We ran HSE06 on r2SCAN geometries on an O atom (bonded to 1 In, 1 Ga and 1 Zn; 2.62 Å from the defect) at an O vacancy (charge 0; the missing O was bonded to 1 In, 1 Ga and 1 Zn; nearest metals In at 1.5 Å, Zn at 1.7 Å, Ga at 2.7 Å, Zn at 2.9 Å and Zn at 3.5 Å) in low-density a-InGaZnO4 (ρ = 4.75 g/cm³) (remark: such values missed their lab check; a learned potential made the glass; includes a lasting rearrangement of the glass) and found that its quadrupole coupling C_Q of ¹⁷O is 5.13 MHz.